Computed values

Formula, Method, Free energy of segregation to grain boundaries [eV], Segregation energy at the deepest site [eV], Volume added per dissolved atom [Å³]
palladium containing dissolved gold at 800 kelvin, DFT (r2SCAN), -0.109, -0.222, 2.551
Ru in hcp Co at 450 K, DFT (r2SCAN), -0.178, -0.290, 4.469
Mn solute in hcp Co at 850 K, DFT (r2SCAN), -0.444, -0.409, 3.158
silver containing dissolved fluorine at 850 kelvin, DFT (r2SCAN), -0.577, -0.945, -2.344
gold containing dissolved thallium at 450 kelvin, DFT (r2SCAN), -0.469, -0.547, 6.895
aluminum containing dissolved selenium at 600 kelvin, DFT (r2SCAN), -0.798, -1.217, 5.962
titanium containing dissolved oxygen at 700 kelvin, DFT (r2SCAN), -0.090, -0.083, 3.499
nickel containing dissolved ruthenium at 750 kelvin, DFT (r2SCAN), -0.234, -0.385, 4.189
ruthenium containing dissolved iridium at 900 kelvin, DFT (r2SCAN), -0.118, -0.123, 0.677
silver containing dissolved iodine at 850 kelvin, DFT (r2SCAN), -0.613, -0.850, 17.072
titanium containing dissolved cobalt at 500 kelvin, DFT (r2SCAN), -0.708, -1.037, -6.716
tantalum containing dissolved potassium at 800 kelvin, DFT (r2SCAN), -1.885, -2.056, 9.411